DFT results

With HSE06 + Boltzmann transport with a constant mean free path, we obtain for Heusler InZrNi2 (Fm-3m) (r2SCAN-relaxed structure) (remark: the same calculation in r2SCAN missed its lab check; the mean Hall coefficient's sign depends on the scattering that is assumed) an ordinary weak-field Hall coefficient at 295 K (negative if electron-like) of 0.218 ×10⁻¹⁰ m³/C.

With PBEsol on HSE06 geometries, we obtain for a cobalt-on-zinc substitution in wurtzite zinc oxide (charge +1, spin 2, about Cs symmetry, nucleus: Co with 4 O at 1.86 to 1.89 Å, part of the defect and with the most spin) (remark: transition-metal guests' couplings missed their lab check; not a gapped ground state in this method; the orbital term is left out, and may be large) an isotropic ⁵⁹Co hyperfine coupling a of -113 MHz and an axial ⁵⁹Co hyperfine coupling b (A∥ = a + 2b) of 9.52 MHz.

Calculations on formation of cyclo[CH2CH2CH2CHCH]* and H* from cyclo[CH2CH2CH2CH2CH]* on the Ir(111) facet with RPBE//rev-vdW-DF2 yield an activation barrier from the adsorbed reactant of 0.38 eV.

With harmonic transition-state theory on rev-vdW-DF2, we obtain for SiHCl* → SiH* + Cl* on the Si-terminated C54-TiSi2(111) surface (remark: this method missed its lab check on barriers; no saddle, as the path falls straight to the products) a log10 of the forward rate constant in s⁻¹ (200 °C) of 6.9, a log10 of the forward rate constant in s⁻¹ (300 °C) of 7.8, a log10 of the forward rate constant in s⁻¹ (400 °C) of 8.4 and a log10 of the backward rate constant in s⁻¹ (300 °C, per site at unit coverages) of 9.2.